First-principles data

| Compound | Symmetry | Functional | ε_1 at 633 nm | Absorptive part ε_2 of the complex permittivity for 633 nm light |
|---|---|---|---|---|
| monoclinic Sr2Pd3In2 | C2/m, monoclinic | r²SCAN | -6.3 | 9.8 |
| hexagonal Sr2Pd3Zn | P6_3/mmc, hexagonal | r²SCAN | -3.8 | 16 |
| rhombohedral YPt4GaAl2 | R-3m, rhombohedral | r²SCAN | -10 | 22 |
| orthorhombic LaNi2Al | Pmmn, orthorhombic | r²SCAN | -4.7 | 17 |
| tetragonal Rh3As2 | P-4m2, tetragonal | r²SCAN | 12 | 25 |
| hexagonal YbPtIn | P-62m, hexagonal | r²SCAN | -7.5 | 15 |
| PtAg3Au4 | I4/mmm | r²SCAN | -9.9 | 11 |
| tetragonal CaPt2In7 | I4/mmm, tetragonal | r²SCAN | -10 | 18 |
| hexagonal MgAl3 | P6_3/mmc, hexagonal | r²SCAN | -53 | 25 |
| Ti5Au2Si2 | Cmce | r²SCAN | -2.9 | 17 |
| trigonal MgHfPt2Al2 | P-3m1, trigonal | r²SCAN | 2.0 | 15 |
| tetragonal TiZn2Al | P4/mmm, tetragonal | r²SCAN | 3.8 | 18 |